Calculated properties

[Boltzmann equation in r²SCAN+rVV10] Pb3SnTe4 (R-3m), temperature: 300: mean lattice thermal conductivity at 300 K by the Boltzmann equation in r2SCAN = 1.04 W/(m K), lattice thermal conductivity in its worst direction at 300 K by the Boltzmann equation in r2SCAN = 1.04 W/(m K), ratio of the best direction's lattice thermal conductivity to the worst's at 300 K by the Boltzmann equation in r2SCAN = 1.00, mean width of the phonons, as a share of their frequency, at 300 K by the Boltzmann equation in r2SCAN = 7.22 %, share of the lattice thermal conductivity that is tunnelling between modes at 300 K by the Boltzmann equation in r2SCAN = 32.59 %
[BSE on r²SCAN] Sr2Zn(OH)6 (P21/c), element: O, site: O3: depth of the O K edge's first peak under the conduction band by the Bethe-Salpeter equation = -0.3 eV, linear dichroism of the O K edge = 2.79 Mb